DFT results

| formula | space group | case | theory | remark | axial ⁹¹Zr hyperfine coupling b (A∥ = a + 2b) [MHz] |
|---|---|---|---|---|---|
| monoclinic ZrO2 | P21/c | La on Zr's site next to Ta on Zr's site, charge -1, spin 1/2, about C1 symmetry, nucleus: Zr with 7 O at 2.02 to 2.29 Å, 3.96 Å from the atom with the most spin | DD-PBE0 on HSE06 geometries | hardly checked against measurements for such a metal; the isotropic part lacks core polarization | 0.96 |
| HZO | Pc, monoclinic | W–vacancy defect pair (W_Hf–Va_Hf), polar orthorhombic phase, Hf and Zr in alternate (001) planes, charge -3, spin 1/2, about C1 symmetry, nucleus: Zr with 7 O at 1.94 to 2.46 Å, 3.87 Å from the atom with the most spin | DD-PBE0 on HSE06 geometries | hardly checked against measurements for such a metal; the isotropic part lacks core polarization | -0.64 |